| Compound | Symmetry | Method | Result |
|---|---|---|---|
| tetragonal ScInB₂N₄ | No. 121 | DD-r²SCANH | calculated bandgap energy 3.44 eV |
| LuRhIn5 | P4/mmm | DFT (r2SCAN) | N(E) within ~0.2 eV of EF 0.295 states/eV per atom |